Crystal  Space group  Method  Result
Ta3MoGa2C2  P3m1  r²SCAN  electronic density of states N(EF) with SO coupling 0.38 per eV per atom
BaSrCaBr6  P-31c  r2SCAN+rVV10 shifted to the HSE06 gap  direct absorption edge (α = 1 μm⁻¹) 6.04 eV; calculated offset of the absorption onset above the band gap 0.22 eV; direct absorption edge (α = 10 μm⁻¹) 6.52 eV; absorption coefficient at 589 nm from direct transitions 0.00 per μm; limiting efficiency of a 0.5-micrometre-thick solar cell based on the direct absorption spectrum 0.0 %
rhombohedral PrCo₁₂B₆  R-3m  r²SCAN  site-projected moment m(Pr), neglecting 4f moments -0.09 Bohr magnetons; site-projected moment m(B), neglecting 4f moments -0.07 Bohr magnetons
alpha-TiCr₂  -  r²SCAN  electronic density of states at the Fermi level N(EF) 0.46 per eV per atom
tetragonal Ti₃NbZn₂  P4/mmm  r²SCAN  Zn quadrupolar coupling constant CQ (absolute value) 4.16 MHz; highest ν_NQR(Zn) 1.25 MHz
triclinic La₁₃Gd₃O₂₄  P1  r²SCAN  bulk modulus 123 GPa
rhombohedral CsRa₂Ni₂F₉  R3m  r2SCAN+U  basal-plane hole effective mass 39 m_0
Zn2NBr  Pnma  r²SCAN  Zn–N nearest-neighbor distance 1.86 Å; Zn–Br nearest-neighbor distance 2.59 Å
tetragonal LaAgSbO  P4/nmm  r²SCAN  resistivity–mean free path product along the worst axis 772 ×10⁻¹⁶ Ω m²
triclinic HSCl₇  P-1  r2SCAN+rVV10  formation energy relative to the convex hull 16 meV atom⁻¹; atomisation energy per atom 1.99 eV atom⁻¹; density ρ 1.97 g/cm3
monoclinic Ba₂In₂Sn₃  C2/m  r²SCAN  shear modulus μ 19.7 GPa; elastic modulus (E) 50.1 GPa; Poisson ratio 0.27; density ρ 6.28 g/cm3; bulk modulus under hydrostatic loading 35.9 GPa; universal anisotropy index A^U 0.62
trigonal AcScUO₆  P-31c  r²SCAN  basal-plane hole effective mass 3.3 m_0; effective mass of holes in the c direction 1.7 m_0
MoPt2Ge2Si  Pmc21  r²SCAN  Mo 4d PDOS per atom integrated over occupied states 5.6; DOS-weighted average of E − EF over occupied Mo 4d states -2.87 eV; Pt 5d PDOS per atom integrated over occupied states 8.9; DOS-weighted average of E − EF over occupied Pt 5d states -4.36 eV; Ge 4s PDOS per atom integrated over occupied states 1.4; DOS-weighted average of E − EF over occupied Ge 4s states -9.56 eV
orthorhombic LaBi₂F₁₁  Ibam  r²SCAN  Bi 6p PDOS per atom integrated over occupied states 0.9; DOS-weighted average of E − EF over occupied Bi 6p states -5.06 eV; F 2p PDOS per atom integrated over occupied states 5.5; DOS-weighted average of E − EF over occupied F 2p states -3.18 eV
cubic Ta₆GaSb  Pm-3  r²SCAN  ε2^inter(0.5 eV) 64; ε2^inter(0.75 eV) 32; ε2^inter(1 eV) 27; ε2^inter(1.25 eV) 26; ε2^inter(1.5 eV) 29; ε2^inter(2 eV) 27
C8H4MnO4  P2/c  r2SCAN+rVV10  mean Mn Bader volume 10.0 Å3; mean H Bader volume 6.6 Å3; mean C Bader volume 9.3 Å3; mean O Bader volume 14.3 Å3